Simulation summary

1. Cu₃Ge (P6₃/mmc): r2SCAN density 8.83 g/cm³, energy above competing phases 19 meV/atom, cohesive energy 3.87 eV/atom, states at Fermi level 0.25 per eV per atom
2. Mn2Sn (P63/mmc): r2SCAN density 7.13 g/cm³, energy above competing phases 45 meV/atom, cohesive energy 3.25 eV/atom, states at Fermi level 0.51 per eV per atom
3. Ta₂CrOs (Fm-3m): r2SCAN density 16.36 g/cm³, energy above competing phases -28 meV/atom, cohesive energy 7.19 eV/atom, states at Fermi level 0.25 per eV per atom
4. AcSi (Pnma): r2SCAN density 7.35 g/cm³, cohesive energy 4.73 eV/atom
5. CaSeO₄ (I4₁/a): r²SCAN+rVV10 density 4.15 g/cm³, energy above competing phases -124 meV/atom, cohesive energy 4.60 eV/atom [experimental value: density 3.93 g/cm³ (tetragonal)]
6. Pt₆Si₅ (P2₁/m): r2SCAN density 12.94 g/cm³, energy above competing phases -2 meV/atom, cohesive energy 5.93 eV/atom, states at Fermi level 0.12 per eV per atom [experimental value: density 13.373 g/cm³ (X-ray)]
7. Fe₅GaGe₂ (P2/c): r2SCAN density 8.16 g/cm³, energy above competing phases 171 meV/atom, cohesive energy 4.16 eV/atom, states at Fermi level 0.53 per eV per atom
8. LaNiPN (P4/nmm): r2SCAN density 6.86 g/cm³, energy above competing phases -45 meV/atom, cohesive energy 5.49 eV/atom, states at Fermi level 0.34 per eV per atom
9. HgCd2 (I4/mmm): r2SCAN density 10.32 g/cm³, energy above competing phases -2 meV/atom, cohesive energy 0.87 eV/atom, states at Fermi level 0.28 per eV per atom
10. TaGaAl₂ (I4/mmm): r2SCAN density 8.09 g/cm³, energy above competing phases -18 meV/atom, cohesive energy 4.84 eV/atom, states at Fermi level 0.13 per eV per atom
11. monoclinic Cr₃Se₄: r²SCAN+rVV10 density 5.68 g/cm³, energy above competing phases -19 meV/atom, cohesive energy 3.98 eV/atom, states at Fermi level 0.26 per eV per atom [experimental value: density 5.818 g/cm³ (monoclinic, NiAs-related, X-ray density, X-ray diffraction)]
12. Ba3Mn2O8 (R-3m): r2SCAN density 5.34 g/cm³, energy above competing phases -62 meV/atom, cohesive energy 5.28 eV/atom [experimental value: density 5.25 g/cm³]